First-principles data

Crystal  Space group  Case  expt.  Functional  Remark  Result
Ga3Ni4Cd  #166  -  -  r²SCAN  -  N(E) within ~0.2 eV of E_F 0.414 states/eV per atom
CrSe2  -  sheet  -  GGA-PBEsol  not the ground state  N(E) within ~0.2 eV of E_F 0.843 states/eV per atom; near-E_F spin polarization 88.06 %; largest local spin magnetic moment μ_spin 2.396 μB
Y3Mg2  #123  at 6 GPa  -  optB88-vdW  -  N(E) within ~0.2 eV of E_F 1.144 states/eV per atom
V5Nb  #164  -2% uniaxial strain along [0001]  -  LDA+SOC  -  N(E) within ~0.2 eV of E_F 1.632 states/eV per atom
Mn3B4  #71  at 8 GPa  Mn3B4 (orthorhombic, Immm) at ambient pressure: ordered moment = 0.44 μB (for Mn, 4.2 K, Mn II site)  v2-sregTM  -  N(E) within ~0.2 eV of E_F 0.448 states/eV per atom; near-E_F spin polarization 10.72 %; largest local spin magnetic moment μ_spin 2.079 μB
ScPtAgAl  F-43m  on the lattice of ScPtCuAl  -  GGA-PBEsol  -  N(E) within ~0.2 eV of E_F 0.438 states/eV per atom; ⟨v_F⟩ 5.786 10⁵ m/s; G_VRH 48.14 GPa; E_VRH 133.7 GPa; c11 230.7 GPa; c12 184.6 GPa
MoNb2HfAs4  #25  -  -  GGA-PBEsol  doubtful: the average over energy may be far from the value at the Fermi level itself, and can even change the other way  N(E) within ~0.2 eV of E_F 0.280 states/eV per atom
Pt6TiY  #123  -  -  WC  -  N(E) within ~0.2 eV of E_F 0.487 states/eV per atom
Mn2GdSi2  #139  +0.8% biaxial strain in the (001) plane  -  GGA-PBEsol  -  N(E) within ~0.2 eV of E_F 0.546 states/eV per atom; near-E_F spin polarization -11.52 %; largest local spin magnetic moment μ_spin 6.767 μB; elastic strain energy 1.438 meV/atom; average in-plane stress (tensile positive) 1.863 GPa
RhCo  C2/m  -  -  WC  -  N(E) within ~0.2 eV of E_F 1.644 states/eV per atom; ⟨v_F⟩ 2.740 10⁵ m/s; near-E_F spin polarization 2.12 %; largest local spin magnetic moment μ_spin 1.454 μB
ordered Hf0.5Ti0.5Zr2Sn2  #83  -  -  r²SCAN  doubtful  N(E) within ~0.2 eV of E_F 0.818 states/eV per atom
Sc4PSe3  I4/mmm  -  -  HSE12s+SOC  -  N(E) within ~0.2 eV of E_F 0.336 states/eV per atom
Sn4Cu3  #164  -  -  DFT-LDA  -  N(E) within ~0.2 eV of E_F 0.354 states/eV per atom
CuAg  #123  -1.5% uniaxial strain along [110]  -  OFR2  -  N(E) within ~0.2 eV of E_F 0.282 states/eV per atom; ⟨v_F⟩ 10.07 10⁵ m/s; elastic strain energy 0.752 meV/atom; stress along the uniaxial loading direction (positive for tension) -1.004 GPa
ordered Mg0.25Zn0.75Co  #123  -  -  r²SCAN  -  N(E) within ~0.2 eV of E_F 0.702 states/eV per atom; near-E_F spin polarization -58.36 %; largest local spin magnetic moment μ_spin 1.711 μB
Ti3NbRu2  P4/mmm  -  -  DFT-LDA  -  N(E) within ~0.2 eV of E_F 0.624 states/eV per atom
TiW2Te6  #187  -  -  rVV10  -  N(E) within ~0.2 eV of E_F 0.254 states/eV per atom
PtCo2Fe5  #160  +1.5% biaxial strain in the (0001) plane  -  GGA-PBEsol  -  N(E) within ~0.2 eV of E_F 0.922 states/eV per atom; near-E_F spin polarization -63.26 %; largest local spin magnetic moment μ_spin 2.758 μB; elastic strain energy 7.075 meV/atom; average in-plane stress (tensile positive) 6.247 GPa
RuZr6Si2  #189  on the lattice of Zr6RuGa2  -  WC  -  N(E) within ~0.2 eV of E_F 1.031 states/eV per atom
V2Pt3  I4/mmm  -  -  GGA-PBEsol  -  N(E) within ~0.2 eV of E_F 0.670 states/eV per atom
CuAgRh4  #38  -  -  GGA-PBEsol  -  N(E) within ~0.2 eV of E_F 1.696 states/eV per atom; G_VRH 71.07 GPa; E_VRH 193.2 GPa; Poisson's ratio (Voigt–Reuss–Hill average) 0.359; isotropic aggregate V_P 5.255 km/s; isotropic aggregate V_S 2.461 km/s
TiVIr6  P-6m2  at 5 GPa  -  HSE  -  N(E) within ~0.2 eV of E_F 0.332 states/eV per atom
YRu2Zn3  P6/mmm  -  -  vdW-DF-cx  -  N(E) within ~0.2 eV of E_F 0.687 states/eV per atom
In2Al2N3Sb  R3m  -  -  DFT-LDA  -  N(E) within ~0.2 eV of E_F 0.201 states/eV per atom